Calculated properties

Pb$_2$TeI$_2$ (space group P$\bar{3}$m1, trigonal) by r²SCAN+rVV10 => energy of formation -0.63 eV per atom
Mn$_6$Ge$_2$CN (space group P$\bar{4}$m2, tetragonal) by DFT (r2SCAN) => mean Bader basin volume (Mn) 11.0 Å³, mean Bader basin volume (Ge) 20.8 Å³, mean Bader basin volume (C) 10.6 Å³, mean Bader basin volume (N) 10.0 Å³
NaSi3As3 (space group Pbam) by hybrid DFT (HSE06) => theoretical band gap 2.02 eV
CaAg$_5$ (space group F$\bar{4}$3m, cubic) by DFT (r2SCAN) => volume 19.9 Å³ per atom
Cs$_2$InTiCl$_6$ (space group Immm, orthorhombic) by r²SCAN+U+rVV10 => nearest neighbours (Ti–Cl) 2.43 Å, nearest neighbours (In–Cl) 2.95 Å, nearest neighbours (Cs–Cl) 3.80 Å
Cr$_6$C$_3$N (space group C2/m, monoclinic) by DFT (r2SCAN) => states at the Fermi level 0.49 per eV per atom
BaRhPd$_2$Ga$_4$ (space group R$\bar{3}$m, rhombohedral) by DFT (r2SCAN) => resistivity times mean free path along worst axis 40.2 ×10⁻¹⁶ Ω m²
GaBO$_3$ (space group Pnma, orthorhombic) by r²SCAN shifted to the HSE06 gap => refractive index at long wavelengths 1.78, electronic permittivity 3.17, refractive index at 589 nm 1.80, birefringence at long wavelengths 0.031, birefringence at 589 nm 0.033, Abbe number 68
Mn$_2$VO$_6$ (space group P4$_2$/mnm, tetragonal) by r²SCAN+U => gap slope with pressure 15.9 meV/GPa, theoretical gap slope with log volume -3.73 eV, theoretical least direct gap slope with log volume -4.71 eV, log moment slope with log volume 0.67, hydrostatic bulk modulus 235 GPa
perovskite CoInO$_3$ (space group Pnma, orthorhombic) by r²SCAN+U => theoretical band gap 1.77 eV
C$_{12}$H$_{12}$O$_3$S (space group P$\bar{1}$, triclinic) by hybrid DFT (HSE06) => theoretical band gap 4.09 eV
NiPdAs (space group Pnma, orthorhombic) by DFT (r2SCAN) => energy of formation -0.34 eV per atom
ThHfN2Te (space group P21/m) by DFT (r2SCAN) => mean Bader charge (Th) 2.38 e, mean Bader charge (Hf) 2.32 e, mean Bader charge (N) -1.75 e, mean Bader charge (Te) -1.20 e
Sc$_4$AgZn$_3$ (space group R$\bar{3}$m, rhombohedral) by DFT (r2SCAN) => electrons per atom (filled shells, Sc 3d) 2.1, band centre from the Fermi level (filled shells, Sc 3d) -1.60 eV, electrons per atom (filled shells, Ag 4d) 9.7, band centre from the Fermi level (filled shells, Ag 4d) -5.42 eV, electrons per atom (filled shells, Zn 3d) 9.9, band centre from the Fermi level (filled shells, Zn 3d) -7.24 eV
CsWAsO6 (space group Ima2, no. 46) by DFT (r2SCAN) => mean electron mass 1.40 electron masses
C$_6$H$_7$ClINO$_4$ (space group P$\bar{1}$, triclinic) by DFT (r2SCAN) => r2SCAN gap without the coupling 3.84 eV
Sr$_2$CoRu$_3$Si$_4$ (space group P$\bar{4}$m2, tetragonal) by DFT (r2SCAN) => shear modulus 67.3 GPa, Young's modulus 159 GPa, Poisson ratio 0.18, density 6.03 g/cm³, hydrostatic bulk modulus 72.2 GPa, universal anisotropy index 0.95
CuAl$_2$ (space group Pnma, orthorhombic) by DFT (r2SCAN) => wavelength (dip in reflectance) 570 nm, reflectance (dip in reflectance) 72 %
BiInS2 (space group C2/m) by r²SCAN+rVV10 => electrons per atom (filled shells, Bi 6s) 1.9, band centre from the Fermi level (filled shells, Bi 6s) -10.95 eV, electrons per atom (filled shells, Bi 6p) 2.7, band centre from the Fermi level (filled shells, Bi 6p) -3.08 eV, electrons per atom (filled shells, In 5s) 0.9, band centre from the Fermi level (filled shells, In 5s) -7.08 eV
La$_3$CuSiS$_7$ (space group P6$_3$, hexagonal) by DFT (r2SCAN) => electrons per atom (filled shells, S 3p) 4.7, band centre from the valence band top (filled shells, S 3p) -2.44 eV
Sc$_2$ZrAl$_6$ (space group P6/mmm, hexagonal) by DFT (r2SCAN) => permittivity at 633 nm (ε1) 4.5, permittivity at 633 nm (ε2) 18
Zr$_2$Pd$_2$Cu$_2$InGa (space group P$\bar{4}$m2, tetragonal) by DFT (r2SCAN) => states at the Fermi level per eV per atom of its element (Zr 4d) 0.74, states at the Fermi level per eV per atom of its element (Pd 4d) 0.16, states at the Fermi level per eV per atom of its element (Cu 3d) 0.14, states at the Fermi level per eV per atom of its element (In 5s) 0.013, states at the Fermi level per eV per atom of its element (In 5p) 0.22, states at the Fermi level per eV per atom of its element (Ga 4s) 0.014
HfPd7Ge2 (space group I4/mmm) by DFT (r2SCAN) => states at the Fermi level 0.21 per eV per atom
Ac$_2$SiCl$_2$ (space group P$\bar{3}$m1, trigonal) by r²SCAN+rVV10 shifted to the HSE06 gap => refractive index at long wavelengths 3.02, electronic permittivity 9.13, refractive index at 589 nm 2.76, birefringence at long wavelengths 0.426, birefringence at 589 nm 0.710, onset of direct absorption at 1 per μm 1.07 eV